{"compound": "ScMo2C3", "space_group": "P63/mmc", "method": "r2SCAN", "modulus of rigidity (G) [GPa]": 175, "Young's modulus of elasticity [GPa]": 437}
{"compound": "Si7C", "space_group": "P-43m", "method": "r2SCAN", "ρ [g/cm³]": 2.50, "E_compound − E_competing phases [meV/atom]": 261, "cohesive energy of the solid [eV atom⁻¹]": 4.85, "DOS at the Fermi level [per eV per atom]": 0.02}
{"compound": "GaAlO3", "space_group": "Pna21", "method": "Boltzmann equation in r2SCAN", "r2SCAN BTE coherent share of κ_lat at room temperature [%]": 17.34, "max-to-min anisotropy ratio of the phonon thermal conductivity at room temperature from r²SCAN BTE calculations": 1.23, "κ_lat along the lowest-conductivity axis (T = 300 K, BTE, r²SCAN) [W/m·K]": 3.95, "average phonon broadening relative to mode frequency at room temperature from the BTE with the r2SCAN functional [%]": 1.73, "average κL (r2SCAN, 300 K) [W/m·K]": 4.29}
{"compound": "rubidium sodium tin antimonide (RbNaSn2Sb2)", "space_group": "No. 156", "system": "temperature: 600, bands: hse06, carriers: electrons, doping: 19", "method": "phonons at Γ and the response to a field (r2SCAN+rVV10)", "AMSET input static dielectric constant ε0": 13.8, "effective polar optical phonon energy [meV]": 15}
{"compound": "Ca2HfSnO6", "space_group": "R3", "method": "HSE06", "calculated Eg [eV]": 5.33}
{"compound": "LiTi5C4O2", "space_group": "No. 164", "system": "spin-orbit: if heavy", "method": "r2SCAN", "minimum over directions of the phonon-limited resistivity ρ at room temperature (r2SCAN, with SOC correction if any) [μΩ-cm]": 10.41, "resistivity anisotropy ρ_max/ρ_min (r2SCAN, with any spin-orbit correction)": 84.78, "phonon-limited resistivity at 77 K from the Ziman formula (r2SCAN, including any spin-orbit correction) [μΩ-cm]": 0.63, "phonon-limited TCR at room temperature [% per K]": 0.529, "τ_Drude (300 K, r2SCAN, SOC-corrected where applicable) [fs]": 30.7, "unscreened plasma frequency (r2SCAN, spin-orbit corrected where applicable) [eV]": 3.21}
{"compound": "zirconium vanadium carbide (Zr2V2C3)", "space_group": "No. 12", "method": "r2SCAN", "ρ [g/cm³]": 6.12, "E_compound − E_competing phases [meV/atom]": 4, "cohesive energy of the solid [eV atom⁻¹]": 7.04, "DOS at the Fermi level [per eV per atom]": 0.40}
{"compound": "ZrSnO4", "space_group": "Cmmm", "system": "temperature: 300", "method": "Boltzmann equation in r2SCAN", "average κL (r2SCAN, 300 K) [W/m·K]": 29.4, "κ_lat along the lowest-conductivity axis (T = 300 K, BTE, r²SCAN) [W/m·K]": 23.71, "max-to-min anisotropy ratio of the phonon thermal conductivity at room temperature from r²SCAN BTE calculations": 1.66, "average phonon broadening relative to mode frequency at room temperature from the BTE with the r2SCAN functional [%]": 1.28, "r2SCAN BTE coherent share of κ_lat at room temperature [%]": 1.14}
{"compound": "copper cadmium tin telluride (Cu2CdSnTe4)", "space_group": "No. 121", "lab value": "density = 6.127 g/cm³ (stannite, 300 K, X-ray)", "method": "HSE06+D3", "calculated smallest direct gap [eV]": 0.88, "ρ [g/cm³]": 6.25}
{"compound": "thallium nickel indium oxide (Tl3Ni4InO14)", "space_group": "No. 166", "method": "r2SCAN+U", "calculated smallest direct gap [eV]": 1.22}
{"compound": "In4Se3S2", "space_group": "No. 12", "method": "r2SCAN+rVV10, from the Fermi surface", "mean plasma frequency [eV]": 3.70}
{"compound": "Ba4ScCrMo2O12", "space_group": "R-3m", "system": "double counting: following, bands: r2scan, kelvin: 600", "method": "r2SCAN+DMFT at 600 K, paramagnetic, with an assumed rate for phonons", "electrical resistivity at 600 K from dynamical mean-field theory [μΩ-cm]": 518, "S (DMFT, 600 K) [μV/K]": -45}